{"compound": "Sc3Ag4Al4", "space_group": "Immm", "system": "(112) surface", "method": "DFT-r2SCAN", "surface energy γ [J/m2]": 1.31}
{"compound": "cubic Ti2MoIr", "space_group": "Fm-3m", "system": "(210) surface", "method": "DFT-r2SCAN", "surface energy γ [J/m2]": 2.89}